First-principles data

Calculations on the reaction Ru(tmm)(CO)3 → C7H5O3Ru* + H* (by C-H scission, with the H going to the surface's N; Ru(tmm)(CO)3 = tricarbonyl(trimethylenemethane)ruthenium) on clean (100) surface of TiN (cell footprint 1.16 nm²) with optB88-vdW//r2SCAN+rVV10 (remark: not checked against measurements) yield a reaction energy to the adsorbed products, relative to the separated reactants of 0.22 eV.

Calculations on the reaction MoCp(CO)2(NO)* + O* → Mo(cyclo[CCHCHCHCH])(CO)2(NO)* + OH* on Mo(111) with RPBE//rev-vdW-DF2 (remark: this method puts whole depositions too far uphill) yield a reaction energy E_rxn, non-interacting separate adsorbates of 0.68 eV.

Calculations on the reaction Ru(chd)(CO)* → Ru(chd)* + CO* on Ru(0001) (chd: 1,3-cyclohexadiene) with RPBE//rev-vdW-DF2 (remark: this method puts whole depositions too far uphill) yield a reaction energy E_rxn, non-interacting separate adsorbates of -0.87 eV.

Calculations on the elementary step AlF2* + * → AlF* + F* on RuAl(100) with Al termination with rev-vdW-DF2 (remark: this method puts whole depositions too far uphill) yield a reaction energy E_rxn, non-interacting separate adsorbates of 0.41 eV.

With RPBE//rev-vdW-DF2, we obtain for the reaction SiF2CH3* → SiFCH3* + F* on Co/Si-terminated CoSi(100) (remark: not checked against measurements) a reaction energy E_rxn, non-interacting separate adsorbates of 0.47 eV.

With rev-vdW-DF2, we obtain for CH3CH(CH3)O(ads) → CH3C(CH3)O(ads) + H(ads) on the Cu(111) surface (remark: not checked against measurements) a reaction energy E_rxn, non-interacting separate adsorbates of 0.55 eV.

Calculations on the reaction SiCl2OCH(CH2N(CH3)2)(CH3)* → SiClOCH(CH2N(CH3)2)(CH3)* + Cl* on Si-terminated NiSi2(111) with optB88-vdW//rev-vdW-DF2 (remark: not checked against measurements) yield a reaction energy E_rxn, non-interacting separate adsorbates of 0.33 eV.

Calculations on the reaction [C4H9S]* + HfCl4 → Cl* + [C4H9S]HfCl3 at a full inhibitor layer of butanethiol (bound by BuSH + OH* → C4H9S* + H2O; 5.7 per nm²), less one molecule per cell, on wz-CoO(0001) with 5.7 bridging OH nm⁻², as a model of the native oxide on cobalt (cell footprint 1.40 nm²) with HSE06-D3(BJ)//r2SCAN+rVV10 (remark: not checked against measurements) yield an overall energy change of reaction from isolated reactants to isolated products of 1.10 eV.

With RPBE//rev-vdW-DF2, we obtain for the surface reaction AlHF_ads → AlF_ads + H_ads on CoAl(110), Al/Co termination (remark: this method puts whole depositions too far uphill) a reaction energy E_rxn, non-interacting separate adsorbates of -0.15 eV.

Calculations on the reaction OSiO* → SiO* + O* on Rh(111) with r2SCAN+rVV10//rev-vdW-DF2 (remark: not checked against measurements; the slab's lower magnetic state isn't used) yield a reaction energy E_rxn, non-interacting separate adsorbates of 0.01 eV.

With HSE06-D3(BJ)//r2SCAN+rVV10, we obtain for the reaction C-H* + MoO2Cl2 → C-MoO2Cl* + HCl (ligand exchange on a hydrogen-ended surface) on diamond(111), with one H on each top C atom (0.88 nm² cell) (remark: not checked against measurements) a reaction energy after desorption of the gaseous product, relative to the separated reactants of 1.40 eV, an E(adsorbed products) − E(separated reactants), before desorption of 1.07 eV and a desorption energy of the gas-phase product of 0.33 eV.

Calculations on the reaction Cl* + H* → HCl(g) (recombinative desorption) at two top atoms that surface each other across a trough (Si-Cl and Si-H) on otherwise H-terminated Si(110) (cell cross-section 1.25 nm² parallel to the surface) with HSE06-D3(BJ)//r2SCAN+rVV10 (remark: not checked against measurements) yield a reaction energy with products at infinite separation of 3.13 eV, an E_rxn, adsorbed final state, no desorption of 2.86 eV and a desorption energy of the gas-phase product of 0.27 eV.

With RPBE//rev-vdW-DF2, we obtain for the splitting of surface-bound Ta(CH3O)3(NH) into surface-bound Ta(CH3O)3 and NH on the nitrogen-terminated (10-11) face of the epsilon phase of TaN (remark: this method puts whole depositions too far uphill) a reaction energy E_rxn, non-interacting separate adsorbates of -0.20 eV.

Calculations on the reaction [C4H9O3P]H* + MoOCl4 → [C4H9O3P]MoOCl3* + HCl at a full inhibitor layer of butylphosphonic acid (bound by BuPO3H2 + OH* → PC4H10O3* + H2O; 3.4 per nm²) on amorphous SiO2 with 4.1 OH per nm² (1.45 nm² cell) with r2SCAN+rVV10 (remark: not checked against measurements; a chelated product may be lower; one patch of a glass that a learned potential made; the slab has a lower form) yield an overall energy change of reaction from isolated reactants to isolated products of -0.05 eV.

With r2SCAN+rVV10//rev-vdW-DF2, we obtain for the splitting of CH3CCH* into CH3C* and CH* on the C54-TiSi2(111) surface with silicon as the outermost layer (remark: not checked against measurements) a reaction energy E_rxn, non-interacting separate adsorbates of 0.51 eV.

Calculations on the reaction AlCpCl2* → AlCl2* + (Cp)* on Al-terminated γ-TiAl(110) with RPBE//rev-vdW-DF2 (remark: this method puts whole depositions too far uphill) yield a reaction energy E_rxn, non-interacting separate adsorbates of 0.01 eV.

Calculations on SiH2I2* → SiHI2* + H* on the Si-terminated tetragonal WSi2(112) surface with rev-vdW-DF2 (remark: not checked against measurements) yield a reaction energy E_rxn, non-interacting separate adsorbates of -1.31 eV.

Calculations on the dissociation of Co(CH3N(CH3)CH2CHN(CH3)CH3)* into Co* and CH3N(CH3)CH2CHN(CH3)CH3* on Si-terminated CoSi2(111) with RPBE//rev-vdW-DF2 (remark: this method puts whole depositions too far uphill) yield a reaction energy E_rxn, non-interacting separate adsorbates of 0.51 eV.

Calculations on the reaction Mo(CO)6 → Mo(CO)6* (between the inhibitors) at a full inhibitor layer of butyl(dimethylamino)dimethylsilane (bound by SiMe2(nBu)(NMe2) → SiC8H20N* + ½ H2; 2.0 per nm²) on clean tungsten (110) surface (cell footprint 1.48 nm²) with r2SCAN+rVV10 (remark: not checked against measurements; the inhibitors move aside, over an unknown barrier) yield a reaction energy to the adsorbed products, relative to the separated reactants of -3.63 eV.

With r2SCAN+rVV10//rev-vdW-DF2, we obtain for the reaction SiHF* → SiH* + F* on Mo/Si-terminated tetragonal MoSi2(110) (remark: not checked against measurements) a reaction energy E_rxn, non-interacting separate adsorbates of 0.33 eV.

With rev-vdW-DF2, we obtain for CH2CNCH(ads) → CH2CNC(ads) + H(ads) on the Ir(111) surface (remark: not checked against measurements) a reaction energy E_rxn, non-interacting separate adsorbates of 0.12 eV.

With RPBE//r2SCAN+rVV10, we obtain for the ligand transfer F* + HCOOH → HCOO* + HF, which hands HCOO to a top Ga atom (originally bonded to 3 F and 2 O) on fluorinated beta-Ga2O3(010), 11.6 F/nm² (simulation cell with a 1.37 nm² cross-section parallel to the surface) (remark: not checked against measurements; the product has a lower form; the surface is metastable, as it has a lower form) a ΔEr from isolated reactants to desorbed products of -0.18 eV and a desorption energy of the volatile product of 0.30 eV.

Calculations on the etch step *Mg + *OH + HBr(g) → *Mg-Br + H2O(g) (HBr turning OH into H2O) on hydroxylated MgO(111), with 13.1 bridging OH per nm² (computational cell spanning 0.91 nm² in the surface plane) with RPBE//r2SCAN+rVV10 (remark: not checked against measurements) yield a relative energy of the separated products (separated reactants = 0) of -0.29 eV.

Calculations on the transfer of SiH2 from adsorbed cyclo[CH(SiH2)CHCHCHCH] to the Ni-terminated (100) face of δ-Ni2Si (axis order b < a < c) to leave adsorbed Cp with RPBE//rev-vdW-DF2 (remark: not checked against measurements) yield a reaction energy E_rxn, non-interacting separate adsorbates of 0.23 eV.